Within harmonic transition-state theory on rev-vdW-DF2, the reaction Ru(chd)(CO)2* → Ru(chd)(CO)* + CO* on Ru(10-15) (chd: 1,3-cyclohexadiene) (remark: this method missed its lab check on barriers) is found to have a base-10 logarithm of the forward reaction rate constant in s⁻¹ at 200 °C of 12.0, a base-10 logarithm of the forward reaction rate constant in s⁻¹ at 300 °C of 12.2, a base-10 logarithm of the forward reaction rate constant in s⁻¹ at 400 °C of 12.4 and a 300 °C reverse rate constant per site at unit coverages, log10(k/s⁻¹) of 10.8.
The H interstitial neighboring a native O interstitial in alpha-quartz SiO2 (space group P3_221) (N↑ − N↓ equivalent to 0 μB at q = +1 and 1 μB at q = 0, higher-lying local minimum at q = 0) was studied in r²SCAN, where its generalised configuration coordinate offset ΔQ between the +1 and 0 charge states equals 4.71 amu^½ Å and its max. atomic displacement, +1/0 equals 0.65 Å.
Within r2SCAN with HSE06 band edges + a polaron self-interaction correction, F on O's site in ZrSiO4 (space group I41/amd) (remark: a charge may not be stable; this method missed its lab check on levels) is found to have a zero-phonon line for hole capture in charge state 0 of 5.28 eV, a Franck–Condon shift for hole capture at charge 0 of 0.82 eV, a mean phonon energy E_ph for capture of a hole by the 0 charge state of 92 meV, a Huang–Rhys factor (lower bound) for hole capture in the 0 charge state of 8.9, a crossing-point barrier for nonradiative multiphonon hole capture by the center in charge state 0 of 6.12 eV and a FWHM at 300 K of the luminescence from hole capture by a centre of charge 0 of 0.66 eV.
Within DD-r2SCAN, Au on Hf's site in monoclinic HfO2 (space group P21/c) (net spin 1 μB at charge +2 and 0 μB at charge +1) (remark: such values missed their lab check) is found to have an E_em for electron capture at q = +2 (vertical, if radiative) of 4.58 eV.
the TaBr4 + CH3Br abstraction channel of the gas-phase TaBr5 + CH3 reaction was studied in transition-state theory with Eckart tunneling on PW6B95-D3(BJ)//ωB97X-D3(BJ) (remark: not checked against measurements; strong spin-orbit coupling is left out), where its common logarithm of the high-pressure limiting rate coefficient in cm³ molecule⁻¹ s⁻¹ at 100 °C equals -14.6, its common logarithm of the high-pressure limiting rate coefficient in cm³ molecule⁻¹ s⁻¹ at 200 °C equals -14.1, its common logarithm of the high-pressure limiting rate coefficient in cm³ molecule⁻¹ s⁻¹ at 300 °C equals -13.8 and its common logarithm of the high-pressure limiting rate coefficient in cm³ molecule⁻¹ s⁻¹ at 400 °C equals -13.6.
BaPdSi (space group P213) (r2SCAN structure) was studied in r2SCAN + SOC, where its areal ballistic conductance for transport normal to the (001) plane equals 0.156 ×10¹⁵ S/m², its areal ballistic conductance for transport normal to the (110) plane equals 0.163 ×10¹⁵ S/m² and its areal ballistic conductance for transport normal to the (111) plane equals 0.165 ×10¹⁵ S/m².
Within transition-state theory on optB88-vdW//r2SCAN+rVV10, the reaction HfCp(NMe2)3 → C11H22HfN3* + H* (by C-H scission; HfCp(NMe2)3 = (cyclopentadienyl)tris(dimethylamido)hafnium) at a full inhibitor layer of methanesulfonic acid (bound by MeSO3H → CH3SO3* + ½ H2; 5.4 per nm²), less one molecule per cell, on pristine Cu(111) (supercell area 1.48 nm², p_gas = 10 Pa) (remark: not checked against measurements; an unconfirmed saddle; assumes that the H is carried off; the inhibitors move aside, over an unknown barrier; the reference layer relaxed to a lower form; with estimated vibrations) is found to have a log10 of the net rate per site in s⁻¹ at 150 °C, ignoring competing reactions of 2.5, a log10 of the net rate per site in s⁻¹ at 250 °C, ignoring competing reactions of 1.5 and a log10 of the net rate per site in s⁻¹ at 350 °C, ignoring competing reactions of 0.9.
A surface Mo atom (bonded to 10 Mo, and to Cl of the adsorbate; level with the adsorbate-free surface's top heavy atom; one of 3 alike) beside the adsorbed product of the step SiH2Cl2 → SiH2Cl* + Cl* on bare Mo(110) (coverage 0.89 per nm²) was studied in r2SCAN on r2SCAN+rVV10 geometries (remark: the product may have lower forms), where its Mo Bader charge (ground state) equals 0.11 e, its Bader atomic charge q(Mo) in the core-hole final state, hole charge counted equals -0.31 e and its highest minus lowest initial-state Mo 3d5/2 core-level shift (CLS) among like atoms equals 0.09 eV.
Within transition-state theory on r2SCAN+rVV10, the reaction In(CH3)3(g) → In(CH3)2* + CH3* (dissociative adsorption; In(CH3)2 goes to the N atom and CH3 to the Ga atom) at two bonded surface atoms (bare Ga and bare N) on bare GaN(11-20) (surface cell area 1.14 nm²) (remark: this method missed its lab check on barriers; a lower path may exist) is found to have a log10 k_ads→TS (k in s⁻¹) at 700 °C of 11.5, a log10 k_ads→TS (k in s⁻¹) at 900 °C of 11.8 and a log10 k_ads→TS (k in s⁻¹) at 1100 °C of 12.1.
AlH3Cl* on Ir(111) was studied in rev-vdW-DF2 (remark: a bond is so stretched that an adsorbate may be little more than its pieces), where its adsorbate net charge from Bader charge analysis equals 0.91 e, its work-function difference between the surface with and without the adsorbate, one adsorbate per 1.03 nm² equals -0.03 eV and its top harmonic vibrational frequency of the adsorbed species equals 2000 cm-1.
Within r2SCAN+rVV10, the polar Pca2₁ phase of ZrO2 with 12.5 cat.% Sn (zero stress, one Zr28Sn4O64 special quasirandom structure (SQS)) is found to have a density ρ of 6.196 g/cm^3 and an effective polar phonon wavenumber of 297 cm-1.
Within binary-encounter-Bethe (BEB) theory on Hartree-Fock orbitals with an ωB97M-V threshold, gaseous Te(SH) (name: (sulfanyl)tellurium) (remark: not checked against measurements) is found to have a Maxwellian electron-impact ionization rate coefficient at T_e = 2 eV of 6.7e-16 m³/s, a Maxwellian electron-impact ionization rate coefficient at T_e = 3 eV of 4.2e-15 m³/s, a Maxwellian electron-impact ionization rate coefficient at T_e = 5 eV of 2.1e-14 m³/s and a Maxwellian electron-impact ionization rate coefficient at T_e = 10 eV of 8.7e-14 m³/s.
Within r²SCAN, the polar Pca2₁ phase of HfO2 with 12.5 cat.% Te (zero stress, one Hf28Te4O64 special quasirandom structure (SQS)) (remark: not checked against measurements) is found to have a lattice parameter a of 5.305 Å, a b lattice parameter of 5.065 Å and a lattice parameter c of 5.075 Å.
Within LDA on PBEsol geometries, randomly placed interstitial H atoms in Co (space group P63/mmc) (12.0 per 100 lattice sites, begun with parallel moments) is found to have an average local moment magnitude of 1.31 μB and a largest local magnetic moment magnitude of 1.56 μB.
Within PBEsol on rescaled r2SCAN geometries, a free-standing 0.95 nm diameter [110] nanowire of WSi2 (space group I4/mmm) (24 atoms per repeat, as W8Si16) (remark: not checked against measurements; partly reconstructed from the ideal cut) is found to have an energy ΔE above the bulk crystalline phase (T = 0 K) of 0.953 eV atom⁻¹ and an excess energy normalized by the nominal surface area at 0 K of 2.71 J/m^2.
Within PBE0-D3(BJ), gaseous TeMePh is found to have an electric dipole moment of 1.10 D, a HOMO level of -5.66 eV, a calculated H-L gap of 4.99 eV, an E_ZPE of 334.3 kJ/mol, a standard molar entropy at 298 K of 387 J/(mol K) and a strongest IR band position (harmonic) of 748 cm-1.
Within transition-state theory on PBE0-D3(BJ), the gas-phase reaction GaMe2(nBu) → GaHMe2 + C4H8 (C4H8: 1-butene) (remark: not checked against measurements) is found to have a common logarithm of the unimolecular rate coefficient in the high-pressure limit (s⁻¹), 200 °C of -1.9, a common logarithm of the unimolecular rate coefficient in the high-pressure limit (s⁻¹), 300 °C of 0.8 and a common logarithm of the unimolecular rate coefficient in the high-pressure limit (s⁻¹), 400 °C of 2.7.
Within r²SCAN, an O atom (bonded to 1 Ga and 2 Zn; 3.93 Å from the defect) at interstitial H (charge +1; as a hydroxyl; nearest metals Zn at 2.3 Å, Zn at 2.3 Å, Zn at 2.5 Å, In at 2.6 Å and Ga at 2.9 Å) in glassy InGaZnO4 (remark: such values missed their lab check; a learned potential made the glass; the sign means little, as η is near 1) is found to have a ¹⁷O quadrupolar coupling constant C_Q of 3.03 MHz and an EFG asymmetry parameter η of 0.95.
Within HSE06 ΔSCF on r2SCAN+rVV10 geometries, a surface Al atom (bonded to 6 O; 0.7 Å below the adsorbate-free surface's top heavy atom) beside the adsorbed product of the step SiMe3(NMe2) → SiMe3* + NMe2* on Al2O3(0001) (α phase, clean surface) (adsorption density 0.73 nm⁻²) (remark: its lab check passed, but had no case like this; its calibration, in a metal, may not carry over; the product may have lower forms) is found to have a BE(Al 2p3/2) relative to E_vac of the surface prior to adsorption (single-line experimental calibration) of 78.46 eV.
wurtzite Al0.75Sc0.25N with Ga on 50% of the cation sites (stress-free, one quasi-random Ga24Sc12Al12N48 cell, lowest unconstrained path found for polarization reversal in 48 formula units) was studied in r2SCAN+rVV10 (remark: not checked against measurements), where its polarization reversal barrier equals 90.2 meV per formula unit.
The reaction Si-H + CH3OH → Si-OCH3 + H2 of one molecule with one Si-H bond in hydrogenated amorphous silicon nitride (SiN:H) with 20% H (modelled as Si44N62H26) (at one 1.47 Å bond picked as typical, with the attacked Si bonded to H at 1.47, N at 1.70, N at 1.73 and N at 1.78 Å, and the leaving H to 1 Si) was studied in PBE0-D3(BJ) on r2SCAN+rVV10 geometries (remark: not checked against measurements; the glass is a bond-switching model), where its encounter complex energy relative to the infinitely separated molecule and glass equals 0.34 eV.
a Mo adatom on bare InP(110) was studied in rev-vdW-DF2 (remark: the same calculation in r2SCAN+rVV10 missed its lab check on metal adatoms; the adatom is metastable, as it's lower once it enters or rearranges the surface; it lies within the top layers, so is no ordinary adatom; functionals disagree on its spin), where its adsorption energy relative to the free atom (negative = bound) equals -3.809 eV.
rutile TiO2 with 2 Sc for Ti and 1 O vacancy in 8 formula units (lowest arrangement found, (110) film clamped to the lattice of RuO2, space group Imm2) was studied in r2SCAN+rVV10 (remark: not checked against measurements; for one orientation of the dopants), where its calculated E_gap equals 2.91 eV.
the gas-phase silylation CuCl + SiH2Cl2 → Cu(SiHCl2) + HCl was studied in PBE0-D3(BJ)//ωB97X-D3(BJ) (remark: not checked against measurements), where its molar reaction enthalpy Δ_rH at T = 298 K equals 48.5 kJ/mol.